Calculated properties

rev-vdW-DF2 gives a parallel bilayer of CdI2-type ZnBr2 on SnSe2 midway between AbC AbC and AbC BcA stacking (sites lettered from the bottom, anions in capitals, strained to a common lattice) (remark: not checked against measurements) an electrostatic potential offset between vacuum plateaus (top minus bottom) of 95.0 mV.

optB86b-vdW gives a bilayer of GaSe-type Ga2SSe (S-Ga-Ga-Se from the bottom) on PtSe2 in AbC CbbC stacking (sites lettered from the bottom, anions in capitals, strained to a common lattice) (remark: not checked against measurements) an electrostatic potential offset between vacuum plateaus (top minus bottom) of 329.2 mV.

HSE06-D3(BJ) on r²SCAN+rVV10 geometries predicts that a PtSSe (Se-Pt-S from the bottom) on PtSe<sub>2</sub> bilayer with the top layer displaced halfway from the AbC AcB toward the AbC BaC stacking (site order bottom to top, uppercase = anion, coherently strained layers) (remark: not checked against measurements) has an electrostatic potential offset between vacuum plateaus (top minus bottom) of -749.8 mV.

rev-vdW-DF2 gives a bilayer of PtSSe (Se-Pt-S from the bottom) on HfS2 in AbC CbA stacking (sites lettered from the bottom, anions in capitals, strained to a common lattice) (remark: not checked against measurements) an electrostatic potential offset between vacuum plateaus (top minus bottom) of -544.9 mV.

HSE06-D3(BJ) on r²SCAN+rVV10 geometries predicts that a bilayer of PtSSe (S-Pt-Se from the bottom) on SnS2 in AbC BcA stacking (sites lettered from the bottom, anions in capitals, strained to a common lattice) (remark: not checked against measurements) has an electrostatic potential offset between vacuum plateaus (top minus bottom) of 721.5 mV.

HSE06-D3(BJ) on r²SCAN+rVV10 geometries gives a bilayer of GaSe-type GaInS2 (S-Ga-In-S from the bottom) on HfSe2 in AbC AbbA stacking (site order bottom to top, uppercase = anion, coherently strained layers) (remark: not checked against measurements) an electrostatic potential offset between vacuum plateaus (top minus bottom) of -399.6 mV.

HSE06-D3(BJ) on r²SCAN+rVV10 geometries gives HfSSe (S/Hf/Se, bottom to top) atop monolayer HfSe<sub>2</sub>, AbC BaC stacking (site order bottom to top, uppercase = anion, coherently strained layers) (remark: not checked against measurements) an electrostatic potential offset between vacuum plateaus (top minus bottom) of -75.1 mV.

rev-vdW-DF2 gives a parallel bilayer of GaSe-type AlSe on ZrS2 midway between AbC AbbA and AbC BccB stacking (site order bottom to top, uppercase = anion, coherently strained layers) (remark: not checked against measurements) an electrostatic potential offset between vacuum plateaus (top minus bottom) of 114.9 mV.

HSE06-D3(BJ) on r²SCAN+rVV10 geometries predicts that a bilayer of WSiGeN4 (N-Si-N-W-N-Ge-N from the bottom) in AbBcBbA BaAcAaB stacking (atomic planes listed from the bottom, A/B/C for anions and a/b/c for cations) (remark: not checked against measurements) has an electrostatic potential offset between vacuum plateaus (top minus bottom) of -1082.0 mV.

optB86b-vdW gives a bilayer of GaSe-type GaInS2 (S-Ga-In-S from the bottom) on GaSe midway between AbbA BaaB and AbbA CbbC stacking (site order bottom to top, uppercase = anion, coherently strained layers) (remark: not checked against measurements) an electrostatic potential offset between vacuum plateaus (top minus bottom) of -349.1 mV.

optB86b-vdW gives a parallel bilayer of CdCl2 on ZrSe2 in AbC BcA stacking (sites lettered from the bottom, anions in capitals, strained to a common lattice) (remark: not checked against measurements) an electrostatic potential offset between vacuum plateaus (top minus bottom) of 24.9 mV, an ω<sub>shear</sub> (rigid layers) of 13.0 cm⁻¹ and an ω<sub>LBM</sub> (rigid layers) of 31.3 cm⁻¹.

optB86b-vdW gives a bilayer of SnSSe (Se-Sn-S from the bottom) on SnSe2 in AbC BcA stacking (sites lettered from the bottom, anions in capitals, strained to a common lattice) (remark: not checked against measurements) an electrostatic potential offset between vacuum plateaus (top minus bottom) of -334.1 mV, an ω<sub>shear</sub> (rigid layers) of 12.9 cm⁻¹ and an ω<sub>LBM</sub> (rigid layers) of 26.8 cm⁻¹.

HSE06-D3(BJ) on r²SCAN+rVV10 geometries gives a bilayer of GaSe-type Ga2SSe (Se-Ga-Ga-S from the bottom) on GaS in AbbA CbbC stacking (site order bottom to top, uppercase = anion, coherently strained layers) (remark: not checked against measurements) an electrostatic potential offset between vacuum plateaus (top minus bottom) of -212.6 mV.